First-principles data

tetragonal Ti2MoAl5 in No. 139; DFT (LDA); enthalpy of formation -0.32 eV/atom
cubic NiSnGe in No. 216; PET-OMat-S (machine-learned potential); mean atomic volume 18.2 A^3/atom
trigonal Co2Ga2Ge in No. 164; AM05; mean atomic volume 13.1 A^3/atom
monoclinic KZrPO5 in No. 15, keeping the AgZrPO5 lattice; r2SCAN+D3(BJ); ε_∞ (isotropic average) 3.238; long-wavelength index of refraction (isotropic average) 1.800
hexagonal ScPtZn in No. 189; PET-MAD-S 1.6 (machine-learned potential) (remark: without LO-TO splitting); top zone-centre optical mode 236 cm^-1
triclinic InPOTeSe2 in No. 1; hybrid DFT (HSE06); aggregate shear-wave velocity V_S 1.569 km s⁻¹; θ_D^el 168.7 K
rhombohedral ThCdNAs in No. 166, uniaxial strain ∥ [11-20]: -0.75%; DFT-PBEsol; strain-induced change in total energy 0.455 meV atom⁻¹; uniaxial stress σ (positive in tension) -0.958 GPa
rhombohedral CdZn4S3Se2 in No. 160; r2SCAN+D3(BJ)-ATM; theoretical min. direct gap 1.736 eV